DFT results

According to r2SCAN meta-GGA, AlN:Zn,Zr (16.7 and 16.7 cat%, respectively), layered hexagonal structure with the layers fixed flat (stress-free, one quasi-random Al32Zn8Zr8N48 cell) (remark: not checked against measurements) has a ΔE relative to wurtzite of 177.4 meV per formula unit.

According to r2SCAN+rVV10, interstitial Ag in 2H-WSe2 has a net atomic charge of Ag from Bader analysis, defect charge state +1 of 0.45 e and a net atomic charge of Ag from Bader analysis, defect charge state 0 of 0.35 e.

According to r2SCAN meta-GGA, C on O's site next to interstitial H in beta-Ga2O3 (C2/m) (charge -1, at a 3-fold site of O, Cs symmetry, atom: the defect's H, with 1 C as neighbours) has an on-site IFC along the stiffest principal axis (rest of the lattice fixed) of 34.8 eV/Å², an on-site force constant along the intermediate principal axis (all other atoms fixed) of 2.89 eV/Å², a self-force constant along the softest principal axis with the rest of the lattice frozen of 2.67 eV/Å² and a harmonic zero-point energy difference (H minus D) of 85 meV.

At the optB88-vdW//r2SCAN+rVV10 level, an inhibitor layer of HCOOH (bound by HCOOH → CHO2* + ½ H2) on clean (110) surface of molybdenum (1.54 nm² cell) (remark: r2SCAN+rVV10 missed its lab check on layers' densities and losses; the full layer is bonded otherwise than a lone molecule) shows a θ_sat, until sites run out or further molecules gain over 1.7 eV less than the first of 7.2 molecules per nm².